{"compound": "gas-phase dissociative ionization e⁻ + SiH2MeCl → SiH2Me⁺ + Cl + 2 e⁻", "method": "ωB97M-V//ωB97X-D3(BJ)", "remark": "not checked against measurements", "thermochemical threshold at 0 K [eV]": 12.08}
{"compound": "gas-phase reaction Sn(NEt2)4 + H2S → Sn(NEt2)3(SH) + HNEt2", "method": "transition-state theory on r²SCAN-D4//PBE0-D3(BJ)", "remark": "not checked against measurements; the reactants first form a complex; the barrier from the reactants' complex may be much higher", "log10(k′/s⁻¹), with k′ the pseudo-first-order rate constant at 100 Pa co-reactant and 200 °C": 3.5, "log10(k′/s⁻¹), with k′ the pseudo-first-order rate constant at 100 Pa co-reactant and 300 °C": 3.2, "log10(k′/s⁻¹), with k′ the pseudo-first-order rate constant at 100 Pa co-reactant and 400 °C": 3.1}
{"compound": "perovskite-type SrTiO3", "system": "(111)-oriented film under +2% biaxial strain, space group P1, pseudocubic axes with a ≤ b ≤ c", "method": "DFT-LDA", "remark": "the same calculation in r2SCAN+rVV10 missed its lab check; functionals give different space groups; the cell is polar, so this may be a frozen ferroelectric's response; r2SCAN+rVV10 missed a lab check of how strain shifts anatase's soft mode; omits the quantum motion that keeps real SrTiO3 non-polar", "wavenumber of the soft transverse optical phonon polarised along a [cm⁻¹]": 52, "soft-mode wavenumber along b [cm⁻¹]": 40, "frequency of the soft mode polarized along c [cm⁻¹]": 40, "soft-mode fraction of the ionic dielectric tensor component ε_ion,aa": 0.29, "proportion of the ionic dielectric response along b arising from the soft phonon": 0.61, "Δε_soft/ε_ion along c": 0.51}
{"compound": "the aqueous cleavage of the Si-O bond of SiH(OH)2-OSiH3 (a cluster model of hydrogen silsesquioxane) by H3PO4", "system": "3 further explicit waters, etchant at 1 mol/L, a second alternative to the lowest path found, associative path", "method": "LC-ωPBE-D3(BJ)/SMD//B3LYP-D4", "remark": "this method missed its lab check", "Gibbs energy of activation at 25 °C taken as the largest increase from the reactants or any preceding minimum [kJ mol⁻¹]": 71.1}
{"compound": "bare Cu(111) vs. a-SiO2 (4.1 OH/nm²)", "system": "initial uptake of tetrakis(dimethylamido)hafnium after the inhibitor acetic acid (100 Pa; a full layer wherever it stays), at 10 Pa precursor", "method": "transition-state theory on rev-vdW-DF2//r²SCAN+rVV10 (no better than guessing on published processes)", "remark": "this method missed its lab check on sticking probabilities; first steps on ideal surfaces, not a film's selectivity; one patch of a glass that a learned potential made; the limits are for a further step that takes 1 s or no time; the slab has a lower form; this approach missed its lab check on selectivity; uptake on Cu(111) is rough; uptake on SiO2 is rough", "lower bound on the orders of magnitude by which uptake is faster on Cu(111) than on SiO2 at 150 °C": -17.6, "upper limit of log10(R_Cu(111)/R_SiO2) for uptake at 150 °C": -6.9}
{"compound": "O segregated to the Σ11 (332)[1-10] symmetric tilt GB in face-centred cubic Cu", "system": "interstitial, 0.83 solute atoms/nm²", "method": "r2SCAN meta-GGA", "shortest O–Cu interatomic distance [Å]": 2.08, "Bader charge on the oxygen solute [e]": -1.12, "extra boundary-normal displacement of the grains compared with the clean boundary (positive = expansion) [Å]": 0.02}
{"compound": "a-HfO2 with a surface OH coverage of 6.7 per nm²", "system": "reaction O-H* + MoCl5 → O-MoCl4* + HCl at a full inhibitor layer of ethanol (bound by EtOH + OH* → C2H5O* + H2O; 5.9 per nm²), A = 1.19 nm², P = 10 Pa", "method": "transition-state theory on optB88-vdW//r²SCAN+rVV10", "remark": "not checked against measurements; from a constrained structure, not a true saddle; one patch of a glass that a learned potential made; with estimated vibrations", "activation energy for reaction out of the adsorbed state from the Arrhenius equation at 400 °C [eV]": 1.05, "log10 of the rate constant from the adsorbed state in s⁻¹ at 400 °C": 2.9, "decadic logarithm of the reaction probability per incident molecule at 400 °C": -8.0}
{"compound": "oxygen-deficient La-doped rutile TiO2 (2 Ti-site La and 1 O vacancy in 8 f.u.)", "system": "most stable arrangement found, (110)-oriented film, +2% in-plane biaxial strain, P1 symmetry, axes of the ideal rutile cell, a ≤ b, monodomain, clamped-cell response at 0 K", "method": "DFT (PBEsol)", "remark": "the same calculation in r2SCAN+rVV10 missed its lab check; the rutile cell is partly reconstructed; for one orientation of the dopants; undoped rutile TiO2 comes out much too soft", "lowest principal value of the static dielectric constant κ": 13.9, "intermediate principal component of the diagonalized static dielectric tensor": 26.5, "ε_static (largest eigenvalue)": 49.3}
{"compound": "Ir(C2H4)2(acac)(ads) → Ir(C2H4)2(ads) + acac(ads) on Ir(111)", "system": "acac: acetylacetonate", "method": "optB88-vdW//rev-vdW-DF2", "remark": "this method puts whole depositions too far uphill", "ΔE_rxn (species adsorbed separately) [eV]": -0.42}
{"compound": "zinc-blende SiGe", "space_group": "F-43m", "system": "interstitial H, an ordered alloy, net spin 0 μB at charge +1 and 1 μB at charge 0, in a metastable form at charge 0", "method": "r2SCAN meta-GGA", "remark": "one charge is never the lowest (negative U); such values missed their lab check", "PL FWHM (0 K, electron capture, initial charge +1) [eV]": 0.08, "free-to-bound emission linewidth at 0 K (hole capture in charge state 0) [eV]": 0.09}
{"compound": "aluminum–osmium neutral-atom pair in isolation", "system": "lowest unrestricted SCF solution located", "method": "scalar-relativistic r²SCAN", "⟨S²⟩ value at R = 2 Å": 3.83, "⟨S²⟩ value at R = 2.2 Å": 3.79}
{"compound": "a-InGaZnO4 (low density, 5.53 g/cc)", "system": "O atom (neighbours Ga at 1.80 Å (which has 4 O), Zn at 1.99 Å (4 O), In at 2.17 Å (5 O)), melt-quench model no. 4, without defects, 1 eV smearing, energy calibration from the experimental ZnO peak position", "method": "r²SCAN with a full core hole", "remark": "such values missed their lab check; a learned potential made the glass", "onset energy of the oxygen K-edge NEXAFS spectrum at the 0.25 Mb level [eV]": 531.73, "E_centroid (O K-edge XAS, 528–548 eV) [eV]": 538.62, "O K-edge XANES peak energy (peak 1 of 3) [eV]": 533.4, "energy of the 2nd of 3 peaks in the O K-edge XANES [eV]": 536.3, "energy of the 3rd of 3 absorption maxima at the oxygen K edge [eV]": 538.1}
{"compound": "compacted amorphous SiO2", "system": "one CO2 molecule, diffusion bottleneck of a single cell, in an Si8O8 ring, centered 1.85 Å from the closest atom of the guest-free glass, closest contact d(C–O) = 2.39 Å", "method": "PBE0-D3(BJ) on r²SCAN+rVV10 geometries", "remark": "not checked against measurements; the glass is a bond-switching model", "activation energy for permeation, from the gas phase to the top of the easiest path through the glass [eV]": 2.21, "energy barrier for diffusion along the easiest path through the glass (highest point minus lowest-energy site) [eV]": 2.15}
{"compound": "Cl at the bcc Mo Σ13 (510)[001] symmetric tilt boundary", "system": "lowest-energy interstitial site, one solute atom per 0.76 nm²", "method": "r2SCAN meta-GGA", "remark": "this method missed its lab check", "impurity segregation energy with respect to the substitutional position in bulk Mo (negative = attractive) [eV]": -2.33}
{"compound": "1T-RhTe2", "space_group": "P-3m1", "system": "structure optimized with r2SCAN", "method": "HSE06 + Boltzmann transport with a constant relaxation time", "remark": "the same calculation in r2SCAN missed its lab check on Hall coefficients for a constant mean free path; without dispersion, so weakly bound layers or chains may lie too far apart", "ordinary low-field Hall coefficient RH for B ∥ a at 295 K (negative for electrons) [×10⁻¹⁰ m³/C]": 0.248, "ordinary weak-field Hall coefficient at 295 K with the field along the c axis (negative for electron-like carriers) [×10⁻¹⁰ m³/C]": 2.28, "direction-averaged initial slope dρ_H/dB of the ordinary Hall resistivity at 295 K (negative if electron-like) [×10⁻¹⁰ m³/C]": 0.925}
{"compound": "gas-phase reaction Si(CH3)3(N(CH3)2) + Si(CH3)(OSiH3)3 → Si(CH3)4 + Si(OSiH3)3(N(CH3)2)", "system": "second reactant: a molecular model of a methyl; surface modeled: a low-k organosilicate", "method": "transition-state theory with Eckart tunneling on PW6B95-D3(BJ)//ωB97X-D3(BJ)", "remark": "not checked against measurements", "log10 k at 100 °C (high-pressure limit, k in cm³ molecule⁻¹ s⁻¹)": -49.1, "log10 k at 200 °C (high-pressure limit, k in cm³ molecule⁻¹ s⁻¹)": -42.6, "log10 k at 300 °C (high-pressure limit, k in cm³ molecule⁻¹ s⁻¹)": -38.3, "log10 k at 400 °C (high-pressure limit, k in cm³ molecule⁻¹ s⁻¹)": -35.3}
{"compound": "a-InGaZnO (In:Ga:Zn = 2:1:1)", "system": "In atom (bonded to 6 O; 2.57 Å from the defect) at interstitial H (charge -1; as a hydroxyl; nearest metals Zn at 2.3 Å, In at 2.6 Å, In at 2.7 Å, In at 3.0 Å and In at 3.0 Å)", "method": "LAK on r²SCAN geometries", "remark": "such values missed their lab check, which had only other elements; a learned potential made the glass; it may ionize in a larger cell; metals trap two of the electrons, and in HSE06 such forms are almost never as stable as charge +1", "quadrupole coupling constant C_Q of ¹¹⁵In [MHz]": 316}
{"compound": "adlayer of SiH3 on the Si termination of C54-structured TiSi2(111)", "system": "slab area 1.36 × 10⁻¹⁴ cm² per cell", "method": "RPBE//rev-vdW-DF2", "remark": "not checked against measurements; the surface itself rearranges; lies above a mixture of thinner and denser layers in rev-vdW-DF2", "E_f per adsorbate at 7.3 nm⁻² (average, referenced to SiH4(g) and H2(g)) [eV]": 0.28}
{"compound": "vitreous As2Se3", "system": "reaction As-As + H2O → As-OH + H-As of one molecule with one As-As bond, at one 2.57 Å bond picked for a low transition state and for a low product, with the attacked As bonded to 2 Se and 1 As, and the leaving As to 2 Se and 1 As at angles of 97° and 98° to the bond", "method": "r²SCAN+rVV10", "remark": "this method missed its lab check on reaction energies; a learned potential made the glass", "ΔG_rxn (25 °C, each gas at 1 bar) [eV]": 0.71, "ΔG_rxn (400 °C, each gas at 1 bar) [eV]": 1.31, "ΔG_rxn (900 °C, each gas at 1 bar) [eV]": 2.06}
{"compound": "Si(NH2)2(OH)-NHSiH3 cluster model of silicon nitride at the second transition state of HF-mediated Si–N bond hydrolysis in water", "system": "3 further explicit waters, etchant at 1 mol/L, associative path; at this point: H transfer", "method": "B3LYP-D4/C-PCM", "distance between the central Si and the leaving N [Å]": 1.732, "abs(ν_imag) [cm⁻¹]": 52}
{"compound": "single V atom on freestanding 1T-SnS2 monolayer with one S vacancy in the top S layer", "system": "activated state for permeation through the membrane", "method": "r²SCAN+rVV10", "h above the central plane of the sheet [Å]": 1.91, "Bader charge of V [e]": 1.06, "Hirshfeld spin population of V, N↑ − N↓ [Bohr magnetons]": 2.79, "total magnetic moment [Bohr magnetons]": 3, "minimum V–S distance [Å]": 2.35, "minimum V–Sn distance [Å]": 2.62}
{"compound": "an NbOI2-type monolayer of NbOBr2", "system": "at +4% strain along the metal-oxygen chain axis with the other axis held, relaxed from a polar start", "method": "r2SCAN meta-GGA", "remark": "the same calculation in r2SCAN+rVV10 missed its lab check", "polar displacement of the metals along the metal-oxygen chain axis [Å]": 0.249}
{"compound": "gas-phase reaction Hf(CH3O)(MeCp)2(CH3) → Hf(MeCp)2(CH3) + CH3O", "method": "a collision-limit estimate on ωB97M-V//PBE0-D3(BJ) with Lindemann falloff", "remark": "not checked against measurements", "lg(k_upper / s⁻¹) at 300 °C, 100 Pa of N2": -21.0}
{"compound": "clean ruthenium (0001) surface", "system": "reaction MoO2Cl2 → MoOCl2* + O* at a full inhibitor layer of pyridine (bound by pyridine → pyridine*; 2.5 per nm²), 1.57 nm² of surface per supercell", "method": "optB88-vdW//r²SCAN+rVV10", "remark": "not checked against measurements", "ETS relative to the separated reactants [eV]": 0.00, "activation energy from the adsorbed state [eV]": 1.93, "shift of the transition-state energy by the inhibitor, inhibited less uninhibited surface, each at its best site [eV]": 2.47, "reaction energy from the separated reactants to the adsorbed products [eV]": -0.96}